We ran DFT-r2SCAN on Ba4MnNi3As4N2 (P1) (remark: doubtful) and found that its nearest-neighbor distance averaged over Mn atoms is 1.781 Å.